First-principles data

- ZnGeO3 (zinc metagermanate) [Pnma], Se-for-Zn substitution (Se_Zn), substitution level 1/8: HSE06 ΔE_sub 5.16 eV
- MgYAu2Zn2 [P-3m1], Ga-for-Zn substitution (Ga_Zn), substitution level 1/12: HSE06 ΔE_sub -0.28 eV
- Cr3Si-type Nb3Rh, As-for-Rh substitution (As_Rh), substitution level 1/8: r²SCAN ΔE_sub -0.34 eV
- Cu2ZnGeTe4 [I-4], Ni-for-Zn substitution (Ni_Zn), substitution level 1/4: PBEsol ΔE_sub 0.61 eV